Co3 O8 Zn2 [P63mc], neutral antisite Zn on the Co sublattice (ZnCo), 26-atom supercell | DFT (r2SCAN) | average nearest-neighbor outward relaxation at the defect site 0.120 Å | displacement d_max of the most displaced host atom 0.179 Å
Al3 As2 P1 [C222], neutral antisite Al on the As sublattice (AlAs) (site 1 of 3), 24-atom supercell | DFT (PBE) | average nearest-neighbor outward relaxation at the defect site 0.097 Å | displacement d_max of the most displaced host atom 0.115 Å
Au1 Cu2 [P-3m1], neutral antisite Cu on the Au sublattice (CuAu), 27-atom supercell | DFT (PBE) | average nearest-neighbor outward relaxation at the defect site -0.047 Å | displacement d_max of the most displaced host atom 0.053 Å
K2 Nb1 O6 Ta1 [Fm-3m], neutral O monovacancy (VO), 30-atom supercell | DFT (PBE) | average nearest-neighbor outward relaxation at the defect site 0.096 Å | displacement d_max of the most displaced host atom 0.109 Å
Al3 As1 Sb2 [Imm2], neutral Al monovacancy (VAl) (next to 2 As and 2 Sb), 30-atom supercell | DFT-LDA | average nearest-neighbor outward relaxation at the defect site -0.257 Å | displacement d_max of the most displaced host atom 0.347 Å
Rh3 Si2 [P-3m1], neutral Rh monovacancy (VRh) (11-fold site), 30-atom simulation cell, -1% equibiaxial strain parallel to (0001) | DFT (PBEsol) | average nearest-neighbor outward relaxation at the defect site -0.059 Å | displacement d_max of the most displaced host atom 0.214 Å
Ag1 Cu4 Zr1 [F-43m], neutral antisite Cu on the Zr sublattice (CuZr), 24-atom supercell | DFT (PBEsol) | average nearest-neighbor outward relaxation at the defect site -0.026 Å | displacement d_max of the most displaced host atom 0.030 Å
Ga2PSb [R3m], neutral Ga vacancy (next to 3 P and 1 Sb), 32-atom cell | DFT (PBEsol) | average nearest-neighbor outward relaxation at the defect site -0.492 Å | displacement d_max of the most displaced host atom 2.063 Å
Al1 Ga1 In4 N6 [P3m1], neutral N monovacancy (VN) (site 2 of 6), 36-atom supercell | DFT-LDA | average nearest-neighbor outward relaxation at the defect site -0.104 Å | displacement d_max of the most displaced host atom 0.150 Å
Ge1 Se2 Sn1 [Pmc21], neutral antisite Ge on the Sn sublattice (GeSn), 32-atom supercell | rVV10 | average nearest-neighbor outward relaxation at the defect site -0.082 Å | displacement d_max of the most displaced host atom 0.117 Å
Al4 Cu1 Ru1 [R-3m], neutral Al monovacancy (VAl) (4-fold site), 24-atom supercell | DFT (r2SCAN) | average nearest-neighbor outward relaxation at the defect site -0.051 Å | displacement d_max of the most displaced host atom 0.155 Å
9R Li [R-3m], neutral Li vacancy (site 2 of 2), 48-atom cell | DFT (PBEsol) | average nearest-neighbor outward relaxation at the defect site -0.032 Å | displacement d_max of the most displaced host atom 0.050 Å